Task: estimate the r2SCAN result for GaAl(PO4)2 (space group C2) (at 300 K).
Answer: frequency below which phonons contribute 50% of κL in 100 nm grains 72 1/cm and frequency below which phonons contribute 90% of κL in 100 nm grains 169 1/cm

Task: estimate the r2SCAN result for GaPdPt2 (space group #69).
Answer: hyperbolic window width 0.00 eV

Q: What does HSE06 with spin–orbit coupling give for Bi2Mg2Ca (space group #164)?
A: The thermopower of the undoped material at 300 K assuming DOS-proportional scattering is 237 uV/K and the thermopower of the undoped material at 600 K assuming DOS-proportional scattering is 226 uV/K.

Q: What does HSE06 give for CuCaF6 (space group #166)?
A: The computed bandgap energy is 0.14 eV.

Task: estimate the r²SCAN with spin–orbit coupling result for AgFeSe2O6 (space group #33).
Answer: MAE per unit volume 0.031 MJ/m³ and magnetocrystalline anisotropy energy 0.028 meV per magnetic atom

Q: What does r2SCAN give for AuRhFe2 (space group #123)?
A: The absolute value of eQV_zz/h at the gold nucleus is 151 MHz and the max. NQR freq. (Au) is 75.5 MHz.

Task: estimate the r2SCAN result for Sn3Pt2IrLa3 (space group #189).
Answer: EFG Vzz (Ir) 3.77 ×10²¹ V/m² and Ir quadrupolar asymmetry parameter ηQ 0.00

Q: What does r²SCAN+rVV10 give for TiN(001)/KBr(001)?
A: The interfacial spacing d is 3.11 Å.